First-principles data

crystal  symmetry  case  functional  volume [Å³/atom]
V₁.₂₅Fe₀.₇₅O₃  R3̄c  configurationally random alloy  r2SCAN+U  10
ZnSe₀.₇₄₅S₀.₂₅₅  F4̄3m  configurationally random alloy  DFT (r2SCAN)  22